Computed values

| formula | symmetry | functional | bulk modulus B [GPa] |
|---|---|---|---|
| CaLa3Mn2TiNbO12 | P1, No. 1 | r2SCAN+U | 153 |